kappa-phase Hf₉Mo₄Ni by r2SCAN meta-GGA → average Bader charge of Hf 0.85 e, average Bader charge of Mo -1.34 e, average Bader charge of Ni -2.32 e
potassium hexafluorobismuthate [Ia3̄, no. 206] by r2SCAN meta-GGA → average Bader charge of K 0.93 e, average Bader charge of Bi 3.03 e, average Bader charge of F -0.66 e
TiTa₂Mn₃ [P4/mmm, no. 123] by r2SCAN meta-GGA → average Bader charge of Ti 1.23 e, average Bader charge of Ta 0.67 e, average Bader charge of Mn -0.86 e
SmAlGe [I4₁md, no. 109] by r2SCAN meta-GGA → average Bader charge of Sm 1.38 e, average Bader charge of Al 1.04 e, average Bader charge of Ge -2.42 e